{"formula": "Ba₂SrMg₃O₆", "sg": "C2", "xc": "HSEsol", "G_VRH [GPa]": 43.68, "Young's modulus (Voigt–Reuss–Hill average) [GPa]": 113.3, "frequency of the highest optical mode at Γ in the computed cell [1/cm]": 663.9, "energy of mixing ΔE_mix (reference states: BaMgO₂ and SrMgO₂, both in space group P3121) [meV atom⁻¹]": 3.641, "isotropic Poisson ratio (VRH)": 0.297, "longitudinal acoustic velocity (polycrystalline average) [km s⁻¹]": 5.718}
{"formula": "Ca2Ge3O8", "sg": "C2/m", "xc": "rigid-ion Morse (force field)", "G_VRH [GPa]": 58.36, "Young's modulus (Voigt–Reuss–Hill average) [GPa]": 154.9, "isotropic Poisson ratio (VRH)": 0.327, "longitudinal acoustic velocity (polycrystalline average) [km s⁻¹]": 7.021, "speed of sound (shear waves, polycrystal) [km s⁻¹]": 3.562, "elastic-constant Debye temperature TD [K]": 521.7}
{"formula": "ScAsS", "sg": "P4/nmm", "xc": "PET-OMat-S (machine-learned potential)", "G_VRH [GPa]": 52.32, "Young's modulus (Voigt–Reuss–Hill average) [GPa]": 131.3, "C11 [GPa]": 170.8, "C12 [GPa]": 77.14, "C13 [GPa]": 37.10, "C33 [GPa]": 165.2}
{"formula": "Pd₂AgSn₂", "sg": "P-3m1", "xc": "PET-OMat-S (machine-learned potential)", "G_VRH [GPa]": 23.89, "Young's modulus (Voigt–Reuss–Hill average) [GPa]": 65.96, "C11 [GPa]": 116.6, "C12 [GPa]": 81.47, "C13 [GPa]": 66.51, "C33 [GPa]": 174.0}
{"formula": "CaZrSiGeO₇", "sg": "P1", "xc": "MACE-MPA-0 (machine-learned potential)", "G_VRH [GPa]": 55.46, "Young's modulus (Voigt–Reuss–Hill average) [GPa]": 145.4, "frequency of the highest optical mode at Γ in the computed cell [1/cm]": 891.0, "isotropic Poisson ratio (VRH)": 0.311, "longitudinal acoustic velocity (polycrystalline average) [km s⁻¹]": 7.231, "speed of sound (shear waves, polycrystal) [km s⁻¹]": 3.790}
{"formula": "SnGe4C", "sg": "I-4m2", "xc": "PET-OMAD-S (machine-learned potential)", "remark": "doubtful: the cell is unstable against strain in DFT", "G_VRH [GPa]": 31.30, "Young's modulus (Voigt–Reuss–Hill average) [GPa]": 82.90, "C11 [GPa]": 117.6, "C12 [GPa]": 55.62, "C13 [GPa]": 60.63, "C33 [GPa]": 118.5}
{"formula": "La₃AlGa₃", "sg": "Imm2", "xc": "PET-MAD-S 1.6 (machine-learned potential)", "G_VRH [GPa]": 20.58, "Young's modulus (Voigt–Reuss–Hill average) [GPa]": 55.16, "frequency of the highest optical mode at Γ in the computed cell [1/cm]": 284.4, "energy of mixing ΔE_mix (reference states: La₃Ga₄ and La₃Al₄, both in space group Immm) [meV atom⁻¹]": -10.89, "isotropic Poisson ratio (VRH)": 0.340, "longitudinal acoustic velocity (polycrystalline average) [km s⁻¹]": 3.803}
{"formula": "CsRbNbCl₄Br₂", "sg": "I-4m2", "xc": "PET-OMat-S (machine-learned potential)", "G_VRH [GPa]": 3.14, "Young's modulus (Voigt–Reuss–Hill average) [GPa]": 8.42, "frequency of the highest optical mode at Γ in the computed cell [1/cm]": 298.9, "energy of mixing ΔE_mix (reference states: Rb₂NbCl₄Br₂ and Cs₂NbCl₄Br₂, both in space group I4/mmm) [meV atom⁻¹]": 1.751, "isotropic Poisson ratio (VRH)": 0.340, "longitudinal acoustic velocity (polycrystalline average) [km s⁻¹]": 1.977}
{"formula": "Ba₂SrCd₆N₆", "sg": "P-31m", "xc": "PET-MAD-S 1.6 (machine-learned potential)", "G_VRH [GPa]": 50.03, "Young's modulus (Voigt–Reuss–Hill average) [GPa]": 126.9, "frequency of the highest optical mode at Γ in the computed cell [1/cm]": 426.8, "energy of mixing ΔE_mix (reference states: SrCd₂N₂ and BaCd₂N₂, both in space group P-3m1) [meV atom⁻¹]": 9.210, "isotropic Poisson ratio (VRH)": 0.268, "longitudinal acoustic velocity (polycrystalline average) [km s⁻¹]": 4.725}
{"formula": "NaCl-type barium polonide", "xc": "PET-MAD-S 1.6 (machine-learned potential)", "G_VRH [GPa]": 16.27, "Young's modulus (Voigt–Reuss–Hill average) [GPa]": 41.31, "C11 [GPa]": 68.51, "C12 [GPa]": 10.51, "C44 [GPa]": 10.83, "isotropic Poisson ratio (VRH)": 0.269}
{"formula": "Co₅Cu₂", "sg": "R-3m", "xc": "SevenNet-l3i5 (machine-learned potential)", "G_VRH [GPa]": 72.19, "Young's modulus (Voigt–Reuss–Hill average) [GPa]": 193.8, "C11 [GPa]": 322.7, "C12 [GPa]": 156.6, "C13 [GPa]": 122.2, "C33 [GPa]": 398.0}
{"formula": "Ti₃Mn₃Cr₂", "sg": "R-3m", "xc": "MACE-MPA-0 (machine-learned potential)", "G_VRH [GPa]": 65.66, "Young's modulus (Voigt–Reuss–Hill average) [GPa]": 175.4, "frequency of the highest optical mode at Γ in the computed cell [1/cm]": 277.7, "energy of mixing ΔE_mix (reference states: Ti₃Cr₅ and Ti₃Mn₅, both in space group Im-3m) [meV atom⁻¹]": -61.63, "isotropic Poisson ratio (VRH)": 0.336, "longitudinal acoustic velocity (polycrystalline average) [km s⁻¹]": 6.346}